Calculated properties

germanium in place of an tantalum atom in amorphous Ru₅₀Ta₅₀ (avg. over sites) was studied in RPBE on r2SCAN geometries (remark: the same calculation in r2SCAN missed its lab check; a learned potential made the glass; only 1 site gave a value; sites were chosen for an easy hop of the host's atom), where its vacancy-assisted diffusion activation energy measured from the Ta self-diffusion value (difference of migration barriers, less the binding to the vacancy) equals -1.23 eV.

An ordered monolayer of the thiol C11H24S (R-SH → RS* + H*, R = undecyl, H* on a surface anion) on clean (101) facet of anatase-phase TiO₂ (packing density 2.58 molecules/nm², 1 per supercell) was studied in rev-vdW-DF2 (remark: not checked against measurements; protons moved, so the layer isn't quite the equation's product), where its ΔE_rxn per molecule (vs uncoated surface + gas, negative if favourable) equals -1.67 eV and its area-normalized reaction energy with respect to the uncoated substrate and the vapor (negative values favorable) equals -4.3 eV/nm².

The recoil ejection of SiF from the surface of Si0.5Ge0.5(100)-(2×1), with one H on each dimer atom, then modified (H replaced by F: 1.6 per nm²) (single 7.469 eV recoil event, entire SiF fragment knocked perpendicularly away from the surface, initially held by 3 Si–Ge bonds with its Si atom 1.53 Å lower than the highest atom, lateral cell area 1.22 nm², 0 K) was studied in r2SCAN molecular dynamics, where its out-of-plane translational kinetic energy of the SiF group at time 110.8 fs equals 0.87 eV, its out-of-plane translational kinetic energy of the SiF group at time 139.3 fs equals 0.61 eV and its out-of-plane translational kinetic energy of the SiF group at time 173.8 fs equals 0.44 eV.

Co segregant at the N-terminated Cu(111)/TiN(111) coincidence interface (interfacial solute density of one atom per 0.66 nm², 4:3 surface cells in coincidence at 30°, TiN side strained by -2.4% and -2.4%) was studied in PBEsol (remark: the same calculation in r2SCAN missed its lab check; an idealized interface, with no sites tried inside the TiN), where its Rice-Wang change in work of separation per solute atom, solute on the Cu fracture surface (negative if embrittling) equals 0.39 eV.